We ran DFT-LDA on TiO$_{2}$:Y (rutile, 2 Y_Ti + 1 V_O in 8 f.u.) (most stable configuration found, (001)-oriented film, -2% in-plane biaxial strain, C2 symmetry) (remark: not checked against measurements; its symmetry isn't settled) and found that its strain energy relative to the stress-free cell is 21.5 meV per formula unit and its mean in-plane stress (positive if tensile) is -5.0 GPa. When SnO$_{2}$ (P42/mnm) heavily doped with Bi to 1.1×10²¹ cm⁻³ (4.17% substitution of Sn) (neutral dopants in a periodic supercell, undoped r2SCAN lattice parameters, without SOC) is calculated with r2SCAN meta-GGA (remark: not checked against measurements; its carriers are neither clearly free nor bound), the theoretical mean energy of the majority-spin Bi s level in the gap (above the valence band edge) is 1.42 eV, the theoretical bottom of the majority-spin Bi s level in the gap (above the valence band edge) is 1.21 eV, the theoretical top of the majority-spin Bi s level in the gap (above the valence band edge) is 1.51 eV, the filling of the majority-spin Bi s level in the gap is 93 % and the share on Bi of the majority-spin Bi s level in the gap is 30 %. When the gas-phase protolysis IrF6 + CH3OH → Ir(CH3O)F5 + HF is calculated with ωB97X-D3(BJ), the reaction entropy at 298 K and 1 bar is 1.4 J/(mol K) and the zero-point contribution to the reaction enthalpy is -7.6 kJ/mol. We ran r2SCAN+rVV10 on the reaction Si-O + H2O → Si-OH + H-O of one molecule with one Si-O bond in borophosphosilicate glass with three B and two P to 14 Si (modelled as Si28B6P4O75) (at one 1.65 Å bond picked for a low product, with the attacked Si bonded to 4 O, and the leaving O to 1 P and 1 Si at an angle of 137° to the bond) (remark: the glass is a bond-switching model) and found that its zero-point correction to the energy of the molecule beside the bond before it reacts (relative to the free gas and the empty glass) is 0.12 eV and its zero-point correction to the reaction energy (from the free gas and the empty glass) is 0.10 eV. When the gas-phase dissociative ionization e⁻ + AlCl(NEtMe) → AlCl + NEtMe⁺ (rearranged) + 2 e⁻ is calculated with B2GP-PLYP-D3(BJ)//ωB97X-D3(BJ) (remark: not checked against measurements), the thermochemical threshold energy at 0 K is 7.09 eV. We ran rev-vdW-DF2 on the reaction Ti(CH3)CpCl2* + H* → TiCpCl2* + CH4* on Al-terminated Al3Ti(110) (remark: the barrier may be far too high, as the path may not begin at the reactant's lowest pose) and found that its Ti-C distance in the transition state (breaking bond) is 2.36 Å, its C-H distance in the transition state (forming bond) is 1.52 Å, its magnitude of the transition state's imaginary frequency (rigid slab) is 952 cm-1, its net Bader charge on the adsorbate in the transition state is -1.18 e and its zero-point correction to the forward barrier is 0.07 eV. We ran RPBE-D3//r2SCAN+rVV10 on bis(1-dimethylamino-2-propoxo)copper adsorbed on hydroxylated α-Al2O3(0001), with 15.3 bridging OH per nm² (non-dissociative adsorption, θ = 0.73 nm⁻²) (remark: not checked against measurements) and found that its adsorption energy (negative if bound) is -1.55 eV. We ran r2SCAN meta-GGA on an O atom (bonded to 1 In and 2 Zn; to 1 In and 3 Zn without the defect; 2.70 Å from the defect) at interstitial H (charge +1; as a hydroxyl; nearest metals Zn at 2.5 Å, Zn at 2.6 Å, Zn at 2.6 Å, Zn at 2.7 Å and Zn at 2.7 Å) in non-crystalline In-Zn oxide of metal composition In:Zn = 1:1 (remark: not checked against measurements; a learned potential made the glass; the structure isn't a minimum in HSE06; includes a lasting rearrangement of the glass; without the cell's charged background, about 0.2 eV higher per unit of positive charge; with the core hole its sign may differ) and found that its initial-state O 1s binding-energy shift (relative to its element's mean in the defect-free film) is -0.10 eV and its initial-state O 1s binding-energy shift (relative to the same atom without the defect) is -0.17 eV. When a pair made of a hydrogen interstitial defect and an oxygen vacancy defect in wurtzite ZnO (spin magnetic moments of 1 and 0 μB in charge states +2 and +1, respectively, metastable in charge state +1) is calculated with HISS (remark: one charge is never the lowest (negative U); the pair isn't bound at some charges; such values missed their lab check), the vertical emission energy if radiative (electron capture at charge +2) is 0.73 eV, the vertical photoionization energy (electron release from charge +1) is 3.25 eV, the vertical emission energy if radiative (hole capture at charge +1) is 0.21 eV and the vertical photoionization energy (hole release from charge +2) is 2.73 eV. We ran LAK + Boltzmann transport on Si-terminated fluorite CoSi2(111) under a monolayer of hexagonal BN (termination whose next layer down is (Co) at a depth of 0.77 Å, periodic surface cell of 147 Å²) (remark: the same calculation in r2SCAN missed its lab check on pure metals) and found that its diffuseness 1 - p of electron scattering (share of drift momentum lost, 0 if specular) is 0.298 and its added resistivity times thickness per surface of a thick film is 5.68 μΩ cm nm. We ran ωB97M-V//ωB97X-D3(BJ) on the gas-phase dissociative ionization e⁻ + HfCl4(OH2) → HfCl4 + H2O⁺ + 2 e⁻ (remark: not checked against measurements) and found that its thermochemical threshold energy at 0 K is 13.13 eV. When Mn migration by the vacancy mechanism in TiN in Fm-3m (on N's site, paired with a vacancy of N) is calculated with RPBE on r2SCAN geometries (remark: not checked against measurements), the solute-vacancy binding energy (positive if they attract) is 0.22 eV.